half-Heusler PdScSb in F-43m, (100) facet, terminated by ScSb over Pd, from the bulk band edges by r2SCAN meta-GGA => IP 3.75 eV